At the a device simulation on DFT inputs level, Cd1 Ge1 In2 N4 (I$\bar{4}$2m) (wavelength: 850, thickness: 1200, diameter: 5, bias: 3.4, gap: HSE06, bands: hse06, hole mobility: 7) (remark: with an input set by hand) shows a mobility of holes in the photodiode of 7.0 cm²/(V s).

According to r2SCAN+rVV10, a (103)-oriented Pd2 Zr1 surface (I4/mmm) has a work function of 4.15 eV.